First-principles data

compound; space group; system; functional; remark; result
beta-Si3N4; -; iron at an interstitial site (Fe_i), charge 0, spin 1, about S6 symmetry, nucleus: N with 3 Si at 1.73 Å, 3.3 Å from the atom with the most spin, mean of 6 alike; r2SCAN on HSE06 geometries; -; "quadrupole coupling eQVzz/h of ¹⁴N -2.31 MHz; net spin on the atom (in its Voronoi cell) -0.012 electrons"
wurtzite GaN; P63mc; Al on Ga's site next to a vacancy of Ga, charge 0, spin 3/2, about Cs symmetry, nucleus: N with 3 Ga at 1.92 to 1.93 Å, with the most spin, mean of 2 alike; r2SCAN on HSE06 geometries; -; "quadrupole coupling eQVzz/h of ¹⁴N 2.97 MHz; net spin on the atom (in its Voronoi cell) 0.681 electrons"
wurtzite AlN; No. 186; nitrogen-site silicon (Si_N), charge +1, spin 1, about Cs symmetry, nucleus: N with 4 Al at 1.86 to 1.89 Å, 3.05 Å from the atom with the most spin; r2SCAN on HSE06 geometries; the sign means little, as η is near 1; quadrupole coupling eQVzz/h of ¹⁴N 0.43 MHz
Si2N2O; Cmc21; F on O's site next to interstitial H, charge -1, spin 1/2, about Cs symmetry, nucleus: N with 3 Si at 1.71 to 1.81 Å, 1.81 Å from the atom with the most spin, mean of 2 alike; r2SCAN on HSE06 geometries; this charge is never the stable one; "quadrupole coupling eQVzz/h of ¹⁴N -2.25 MHz; net spin on the atom (in its Voronoi cell) 0.027 electrons"